Simulation summary

## TcC in the tungsten carbide structure
r²SCAN results
magnetic moment per atom: 0.00 Bohr magnetons per atom

## Li4CaMg2Si2N6 (space group C2/m), (13-1) surface
r²SCAN results
ionization energy: 3.30 eV

## CaY8MgSi6O26(10-10) surface (space group P3)
r²SCAN results
remark: about 2.0 eV more on a face of like energy; a learned potential puts a cut that couldn't be used 0.33 J/m² lower
semilocal IP: 5.54 eV
EA (semi-local DFT): 0.17 eV

## NiCu5SnGe (space group Pm)
HSE06 results
magnetic moment per atom: 0.00 Bohr magnetons per atom

## Ca4(CN2)N2 (space group P-1)
HSE06 results
computed Eg^dir: 2.85 eV
calculated density: 2.64 g/cm3

## H3P7O9 (space group P-1)
r²SCAN results
computed Eg^dir: 3.93 eV

## AcRu2Ge2 (space group I4/mmm)
r²SCAN results
rigidity modulus: 65 GPa
E: 164 GPa

## Ca2PbHfSi2O10 (space group P-1)
r²SCAN results
magnetic moment per atom: 0.00 Bohr magnetons per atom